Calculated properties

film of MgV2O6(001) [C2/m] on FeBO3(10-14) [R-3c] by r²SCAN+rVV10 → work of separation W_sep 0.940 J/m², shortest interatomic distance across the interface 1.97 Å, dipole potential step across the interface -1.03 eV
Pnma BiCuS2(100) on P4/nmm LaOF(101) by r²SCAN+rVV10 with HSE06 band edges → valence band offset of BiCuS2 with respect to LaOF 2.51 eV, conduction band offset of BiCuS2 with respect to LaOF -2.68 eV